DFT results

With RPBE//rev-vdW-DF2, we obtain for the surface reaction CH₃C(CH₃)CH₃_ads → CH₃C(CH₂)CH₃_ads + H_ads on single-crystal Ru(10-15) an activation barrier from the adsorbed reactant of 0.04 eV.
Calculations on CH₂CH(C)O* dissociation into CH₂CHO* and C* on Mo(321) with RPBE//rev-vdW-DF2 yield an activation barrier from the adsorbed reactant of 0.48 eV.